Computed values

We ran r²SCAN on a Ga atom (neighbours O at 1.84, 1.85 and 1.86 Å; nearest metal Zn at 3.15 Å; 1.89 Å from the defect) with the most spin in its sphere at an O vacancy (charge +1; the missing O was bonded to 2 In and 1 Ga; nearest metals Ga at 1.9 Å, In at 1.9 Å, In at 2.5 Å, Zn at 3.2 Å and In at 3.5 Å) in low-density amorphous InGaZnO4 (5.53 g/cm³) (remark: not checked against measurements; a learned potential made the glass; this method's Ga and In couplings were 30 to 70% too small in two measured radicals; the isotropic part lacks core polarization; this form is never the stable one in HSE06) and found that its a_iso for ⁶⁹Ga is 1019 MHz, its gallium-69 principal hyperfine value of least magnitude is 968 MHz, its principal value of A(⁶⁹Ga) with the second-largest magnitude is 974 MHz and its ⁶⁹Ga hyperfine coupling A_zz (largest-magnitude principal value) is 1116 MHz.
We ran LAK on r²SCAN geometries on a Ga atom (neighbours O at 1.84, 1.87, 1.87 and 1.89 Å; nearest metal Ga at 3.09 Å; 4.93 Å from the defect) at an O vacancy holding one H (charge 0; as H on metal; the missing O was bonded to 3 Ga; nearest metals Ga at 1.9 Å, Ga at 2.0 Å, Ga at 3.0 Å, Ga at 3.0 Å and Ga at 3.0 Å) in amorphous Ga2O3 (a-Ga2O3) (remark: not checked against measurements; a learned potential made the glass; the isotropic part lacks core polarization; this form is never the stable one in HSE06) and found that its a_iso for ⁶⁹Ga is 159 MHz, its gallium-69 principal hyperfine value of least magnitude is 155 MHz, its principal value of A(⁶⁹Ga) with the second-largest magnitude is 155 MHz and its ⁶⁹Ga hyperfine coupling A_zz (largest-magnitude principal value) is 166 MHz.